First-principles data

crystal	symmetry	method	remark	result
lanthanum trialuminide(131) surface	Cmcm, orthorhombic	r2SCAN	-	surface energy γ 0.98 J/m2
Y7GeW8O32	P1, triclinic	r2SCAN+U	the magnetic order is undecided	net magnetic moment μ 0.02 μB/atom